| Compound | Space group | System | Functional | Remark | Result | experimental value |
|---|---|---|---|---|---|---|
| ordered Cd₀.₅Hg₀.₅Te | P3m1 | - | r2SCAN meta-GGA | - | lattice constant a 4.636 Å; lattice constant c 22.82 Å | - |
| Ga₂S₂Te | I4₁md | - | r2SCAN meta-GGA | - | lattice constant a 7.140 Å; lattice constant c 10.23 Å | - |
| intermetallic MnZnGa₂ | P4/mmm | Fe dopant on a Mn site (Fe(Mn)), 1/8 substitution | DFT (PBEsol) | - | lattice constant a 3.850 Å; lattice constant c 3.729 Å; mean distance from the doped site to its 12 nearest neighbours 2.681 Å; change in volume per atom -0.432 % | - |
| Hg₄SeTe₂S | P1 | - | DFT (PBEsol) | - | lattice constant a 4.432 Å; lattice constant b 7.647 Å; lattice constant c 8.506 Å; density 7.875 g/cm³; mean distance to the nearest neighbour 2.655 Å; mean distance from Hg to its 4 nearest neighbours 2.719 Å | - |
| Mn2CoGa | F-43m | Cr substituting for Ga, 1 in 8 | r2SCAN meta-GGA | doubtful: the run may have ended in a false, metastable or unconverged electronic or spin state | lattice constant a 5.898 Å; mean distance from the doped site to its 8 nearest neighbours 2.539 Å; change in volume per atom 0.279 % | - |
| intermetallic Fe₄CoPt | P2/m | - | r2SCAN meta-GGA | - | lattice constant a 4.084 Å; lattice constant b 4.090 Å; lattice constant c 4.927 Å; density 10.58 g/cm³; mean distance to the nearest neighbour 2.509 Å; mean distance from Co to its 14 nearest neighbours 2.707 Å | - |
| intermetallic CaLaPt₄In₂ | P-6m2 | - | r2SCAN meta-GGA | - | lattice constant a 4.604 Å; lattice constant c 9.220 Å | - |
| MgHfIr2 | P4/mmm | Cd substituting for Mg, 1 in 8 | r2SCAN meta-GGA | - | lattice constant a 3.228 Å; lattice constant c 6.220 Å; mean distance from the doped site to its 14 nearest neighbours 2.962 Å; change in volume per atom 0.667 % | - |
| cesium rubidium yttrium iodide CsRb₂YI₆ | R3 | Br dopant on an I site (Br(I)) (site 1 of 2), 1/18 substitution | r2SCAN meta-GGA | - | lattice constant a 8.992 Å; lattice constant c 22.94 Å; mean distance from the doped site to its nearest neighbour 2.791 Å; change in volume per atom -1.346 % | - |
| corundum (Al₂O₃) | - | - | HSE06 hybrid DFT | - | lattice constant a 4.754 Å; lattice constant c 12.98 Å | a = 4.759 Å (α (corundum)) |
| rock-salt PbTe | Fm-3m | Er substituting for Pb, 1 in 16 | DFT (PBEsol) | - | lattice constant a 6.437 Å; mean distance from the doped site to its 6 nearest neighbours 3.156 Å; change in volume per atom -0.358 % | - |
| AgSb3 | R-3m | - | r2SCAN meta-GGA | - | lattice constant a 4.208 Å; lattice constant c 20.59 Å | - |
| barium strontium gold oxide Ba₄SrAu₂O₈ | I4/mmm | - | r2SCAN meta-GGA | - | lattice constant a 8.556 Å; lattice constant c 6.984 Å | - |
| Ta₅C₂N₃ | Cm | Zr dopant on a Ta site (Zr(Ta)) (site 5 of 5), 1/15 substitution | r2SCAN meta-GGA | - | lattice constant a 7.732 Å; lattice constant b 2.993 Å; lattice constant c 10.06 Å; mean distance from the doped site to its 6 nearest neighbours 2.306 Å; change in volume per atom 1.042 % | - |
| europium iron silicide EuFe₂Si₂ | I4/mmm | Ru dopant on a Fe site (Ru(Fe)), 1/10 substitution | DFT (PBEsol) | doubtful | lattice constant a 3.947 Å; lattice constant c 9.782 Å; mean distance from the doped site to its 4 nearest neighbours 2.325 Å; change in volume per atom 1.279 % | - |
| intermetallic Ti₂Co₄Al₃ | P-3m1 | Sn dopant on an Al site (Sn(Al)) (14-fold site), 1/12 substitution | DFT (PBEsol) | - | lattice constant a 4.100 Å; lattice constant c 7.743 Å; mean distance from the doped site to its 14 nearest neighbours 2.793 Å; change in volume per atom 1.674 % | - |
| intermetallic TiAgCuGa | F-43m | - | r2SCAN meta-GGA | - | lattice constant a 6.205 Å; density 8.036 g/cm³; mean distance to the nearest neighbour 2.687 Å; mean distance from Ga to its 8 nearest neighbours 2.687 Å | - |
| Zn₂Cd₂SeTe₃ | P3m1 | Sb dopant on a Te site (Sb(Te)) (site 2 of 3), 1/12 substitution | r2SCAN meta-GGA | - | lattice constant a 4.362 Å; lattice constant c 14.65 Å; mean distance from the doped site to its 4 nearest neighbours 2.708 Å; change in volume per atom -0.450 % | - |
| YNiIn2 | Cmcm | Mn substituting for Ni, 1 in 8 | r2SCAN meta-GGA | - | lattice constant a 4.355 Å; lattice constant b 10.54 Å; lattice constant c 7.271 Å; mean distance from the doped site to its 9 nearest neighbours 2.908 Å; change in volume per atom 1.294 % | - |
| α-Cr₂Ti | - | Y dopant on a Ti site (Y(Ti)), 1/8 substitution | r2SCAN meta-GGA | - | lattice constant a 6.889 Å; mean distance from the doped site to its 16 nearest neighbours 2.938 Å; change in volume per atom 2.923 % | - |
| yttrium rhodium germanide YRhGe | Pnma | - | r2SCAN meta-GGA | - | lattice constant a 6.925 Å; lattice constant b 4.293 Å; lattice constant c 7.554 Å; density 7.822 g/cm³; mean distance to the nearest neighbour 2.688 Å; shortest distance between two atoms 2.537 Å | - |
| rubidium niobium chloride RbNbCl₆ | R-3 | - | HSE06 hybrid DFT | - | lattice constant a 9.863 Å; lattice constant c 8.702 Å; density 2.657 g/cm³; mean distance to the nearest neighbour 2.501 Å; shortest distance between two atoms 2.352 Å | - |
| lanthanum tin oxide La₃SnO₃ | C2/m | Bi dopant on a Sn site (Bi(Sn)), 1/4 substitution | r2SCAN meta-GGA | - | lattice constant a 14.34 Å; lattice constant b 3.989 Å; lattice constant c 12.69 Å; mean distance from the doped site to its 21 nearest neighbours 3.864 Å; change in volume per atom 0.174 % | - |
| lithium osmium hydride Li₄OsH₆ | R-3c | Co dopant on an Os site (Co(Os)), 1/4 substitution | r2SCAN meta-GGA | doubtful | lattice constant a 8.102 Å; lattice constant c 9.924 Å; change in volume per atom -3.925 % | - |